First-principles data

Crystal  Case  Theory  Remark  Shift of the vacuum level from the unmodified surface (against the potential deep in the slab) [eV]
restructured a-Al2O3 with OH groups after adsorption of 3.6 HF molecules per nm²  1.11 nm² slab cell  HSE06//r2SCAN+rVV10  a rebuilt layer, which a real surface needn't reach; one patch of a glass that a learned potential made  0.88
H/Si0.5Ge0.5(100)-(2×1) (one H per dimer atom) + 13.1 O(ads) per nm²  1.23 nm² slab cell  r2SCAN+rVV10  a rebuilt layer, which a real surface needn't reach; one random arrangement of the alloy; this method missed its lab check on level shifts  0.42
initially clean Si(100)-p(2×2) with buckled dimers after adsorption of 3.4 I atoms per nm²  1.18 nm² slab cell  RPBE//r2SCAN+rVV10  r2SCAN+rVV10 missed its lab check on level shifts  0.14
restructured clean m-ZrO2(001) after adsorption of 2.8 HF molecules per nm²  1.07 nm² slab cell  HSE06//r2SCAN+rVV10  a rebuilt layer, which a real surface needn't reach  -0.39
initially bare 4H-SiC(11-20) after adsorption of 1.9 Br per nm²  1.07 nm² slab cell  r2SCAN+rVV10  this method missed its lab check on level shifts  0.04
initially clean α-MoO3(010) after 1:2 replacement of oxygen by fluorine (3.1 O nm⁻² replaced)  1.29 nm² slab cell  r2SCAN+rVV10  the slab may be too thin  -0.25
initially bare Ge(100), with buckled dimers (p(2×2)), after adsorbing 7.8 Cl per nm²  1.28 nm² cell  r2SCAN+rVV10  a rebuilt layer, which a real surface needn't reach; this method missed its lab check on level shifts  1.38
restructured clean β-Ga2O3(010) after a surface uptake of 10.2 HCl nm⁻²  1.37 nm² slab cell  RPBE//r2SCAN+rVV10  a rebuilt layer, which a real surface needn't reach  0.36
restructured, hydroxylated tetragonal-phase SrTiO3(001) slab, SrO-terminated, with OH bridging pairs of Sr and lattice OH, 3.3 OH per square nanometre swapped for F  1.21 nm² slab cell  RPBE//r2SCAN+rVV10  -  1.11
initially bare rutile SnO2(110), after adsorbing 0.8 HF per nm²  1.29 nm² cell  r2SCAN+rVV10  sensitive to the slab's thickness  0.03
AlN(0001), with NH2 on three in four of the top Al atoms and NH3 on the rest, after replacing 9.0 NH2 per nm² by Br  1.00 nm² cell  r2SCAN+rVV10  a rebuilt layer, which a real surface needn't reach; the polar slab has an unscreened field  3.19
initially bare diamond(100), with symmetric dimers (2×1), after adsorbing 1.0 HCl per nm²  1.01 nm² cell  HSE06//r2SCAN+rVV10  r2SCAN+rVV10 missed its lab check on level shifts; r2SCAN+rVV10's magnetism here may be an artefact  -0.09
initially bare GaAs(110), after adsorbing 4.4 O per nm²  1.35 nm² cell  RPBE//r2SCAN+rVV10  a rebuilt layer, which a real surface needn't reach; r2SCAN+rVV10 missed its lab check on level shifts  0.06
initially bare monoclinic WO3 (001) surface at a HBr coverage of 2.8 nm⁻²  1.08 nm² slab cell  r2SCAN+rVV10  -  0.08
reconstructed fluorinated wurtzite ZnO(10-10) surface bearing F, after adsorption of 0.7 HF molecules per nm²  1.34 nm² slab cell  rev-vdW-DF2//r2SCAN+rVV10  a rebuilt layer, which a real surface needn't reach  -0.03
hexagonal La2O3(0001) dosed from the pristine state to 3.3 adsorbed HF per nm²  1.20 nm² slab cell  r2SCAN+rVV10  a rebuilt layer, which a real surface needn't reach  -1.27
F-covered GaN(10-10) at a coverage of 6.1 F atoms/nm², starting from the clean surface  0.99 nm² slab cell  HSE06//r2SCAN+rVV10  a rebuilt layer, which a real surface needn't reach  1.36